rhombohedral zirconium indium boride (Zr2InB) (space group R-3m) | r²SCAN+rVV10 | cell volume per atom 19.4 Å3/atom
AgCoRhF6 (space group P312) | PET-OMat-S (machine-learned potential) | cell volume per atom 14.8 Å3/atom